Computed values

crystal & space group & case & method & remark & A$_{iso}$(⁷⁵As) [MHz] & axial hyperfine interaction parameter b for ⁷⁵As (where A∥ = a + 2b) [MHz] \\
\hline
zinc-blende GaAs & F-43m & Pt on Ga's site, charge -2, spin 1/2, about Cs symmetry, nucleus: As with 4 Ga at 2.45 to 2.47 Å, 6.1 Å from the atom with the most spin, mean of 2 alike & PBEsol on HSE06 geometries & the isotropic part lacks core polarization; in a test radical the isotropic part was over 25% off the all-electron value & 48.0 & 9.00 \\